## Zr$_3$PtPdNiAl$_3$ [P-62m, no. 189]
DFT (r2SCAN) results
volume per atom: 17.1 A^3/atom

## SbGaO$_2$Se [P4mm, no. 99], -0.75% biaxial strain in the (001) plane
PBEsol+D3(BJ) results
calculated band gap: 0.54 eV